Computed values

We ran DFT (PBEsol) on Ge2BiSb3Te8 in Pm and found that its calculated E_LUMO − E_HOMO is 0.000 eV. When arsenic on the germanium site (site 2 of 2) in GeSi3 in No. 8 (12.5% As-doped) is calculated with DFT (r2SCAN), the calculated E_LUMO − E_HOMO is 0.000 eV. We ran DFT (PBE) on zinc on the indium site (next to 3 As and 1 P) in In5P3As2 in No. 44 (10% Zn-doped) and found that its calculated E_LUMO − E_HOMO is 0.000 eV. When a neutral carbon vacancy (site 3 of 6) in PbSi5C6 in No. 156 (cell size N_atoms = 36) is calculated with HSEsol (remark: doubtful: the step to a band edge, which was taken from another method's bands, may not hold here), the calculated E_LUMO − E_HOMO is 0.000 eV. When N substituting for O in a sheet of Tl2O (25% N) is calculated with DFT (LDA) (remark: doubtful: the moment doesn't fit the electron count, so bands are partly filled on this k-mesh), the calculated E_LUMO − E_HOMO is 0.000 eV. When sulfur on the phosphorus site in CdSnPSb in No. 160 (1 out of 7) is calculated with DFT (LDA), the calculated E_LUMO − E_HOMO is 0.000 eV. When lead on the gallium site (site 1 of 2) in In2GaN3 in No. 156 (1 out of 6) is calculated with DFT (PBE), the calculated E_LUMO − E_HOMO is 0.000 eV. When neutral lithium at an interstitial site in beta-Si3N4 (cell size N_atoms = 28) is calculated with r2SCAN0, the calculated E_LUMO − E_HOMO is 0.000 eV. We ran DFT (PBE) on C substituting for N in NaNO2 in Imm2 (25% C) and found that its calculated E_LUMO − E_HOMO is 0.913 eV. We ran PBE0@PBE on mercury on the potassium site in Rb2KAlF6 in No. 225 (1 out of 4) and found that its calculated E_LUMO − E_HOMO is 2.218 eV, its net magnetic moment of the simulation cell (spin only) is 1 μB and its largest single-site spin moment (m_max) is 0.416 μB. We ran DFT (LDA) on phosphorus on the silicon site (site 2 of 4) in SnSi7 in No. 115 (1 out of 28) and found that its calculated E_LUMO − E_HOMO is 0.000 eV. When N substituting for O in Cs2O in Pnnm (1 in 8) is calculated with DFT (LDA), the calculated E_LUMO − E_HOMO is 0.015 eV. When silicon on the antimony site in Sb2Se2Te in No. 166 (1 out of 14) is calculated with DFT (LDA), the calculated E_LUMO − E_HOMO is 0.000 eV. When lithium on the mercury site (site 1 of 4) in CdHg3Te4 in No. 25 (1 out of 12) is calculated with DFT (PBEsol), the calculated E_LUMO − E_HOMO is 0.000 eV. When gallium on the silicon site (site 4 of 6) in Si6Ge5Sn in No. 156 (5.56% Ga-doped) is calculated with DFT (PBE), the calculated E_LUMO − E_HOMO is 0.000 eV. When a neutral nitrogen self-interstitial in Sn3Ge3N8 in No. 166 (cell size N_atoms = 28) is calculated with PBEsol0 (remark: doubtful: the moment doesn't fit the electron count, so bands are partly filled on this k-mesh), the calculated E_LUMO − E_HOMO is 0.000 eV, the net magnetic moment of the simulation cell (spin only) is 0.750 μB and the largest single-site spin moment (m_max) is 0.345 μB.